Calculated properties

Sr2OsO6 (P-3), neutral Sr vacancy, 27-atom cell
functional: HSE
computed largest eigenvalue gap in the neighborhood of the Fermi level: 1.998 eV
computed highest occupied to lowest unoccupied eigenvalue gap: 1.998 eV

Pd6CuAl2 (Fmmm), (100) surface, 6.0 Å film
functional: r²SCAN
vacuum work function: 4.74 eV

intermetallic Pt₄Ni₃Al₂ (C2/m), point defect Co_Pt (next to 4 Al, 4 Ni and 4 Pt), substitution level 1/16
functional: GGA-PBEsol
substitutional energy: 0.79 eV

Sc4Rh8Zn2InGe (C2/m)
functional: SG4
remark: doubtful: it includes the strain energy of another functional's geometry
mixing energy relative to Sc₂Rh₄ZnIn and Sc₂Rh₄ZnGe in the R3̄m structure: -3.120 meV per atom

(001) intermetallic Pt₅Ni₇ surface (C2/m), thickness t = 5.5 Å
functional: HISS
remark: doubtful: the cells may be in different spin or electronic states, so their differences needn't come from the stated change
vacuum work function: 4.74 eV

Cs2PbCl2At2 (I4/mmm)
functional: HSE
E_form: -1.62 eV per atom

barium tantalum oxide Ba₂Ta₅O₉ (P4/mmm), point defect S_O (site 1 of 4), substitution level 1/18
functional: DFT-LDA
remark: doubtful: it includes the strain energy of another functional's geometry
substitutional energy: 5.98 eV

magnesium cadmium zinc oxide MgCdZn₂O₄ (Pmm2), point defect V_Mg[0], 32 atoms per supercell, pure elements as reference
functional: SevenNet-l3i5 (machine-learned potential)
formation enthalpy: 7.62 eV

gold antimonide Au₃Sb₂ (Ibam), (010) face, thickness t = 5.7 Å
functional: PET-OMAD-S (machine-learned potential)
surface formation energy: 0.53 J m-2

(100) USbSe surface (P4/nmm), thickness t = 4.1 Å
functional: PBEsol+SOC
near-Fermi-level density of states (DOS, window half-width ≈ 0.2 eV): 1.701 states/eV per atom
maximum site-projected spin moment: 2.215 μB
maximum absolute site-resolved orbital moment m_orb: 2.913 μB

Cd₄ZnSeTe₄ (Cm), point defect V_Te[0] (site 3 of 4), 30-site supercell
functional: M06-2X
computed largest eigenvalue gap in the neighborhood of the Fermi level: 3.705 eV
computed highest occupied to lowest unoccupied eigenvalue gap: 3.705 eV

NaIBr₂ (P6₃/mmc), point defect Te_Br, substitution level 1/16
functional: GGA-PBEsol
net magnetic moment of the simulation cell (spin only): 1 μB
maximum site-projected spin moment: 0.297 μB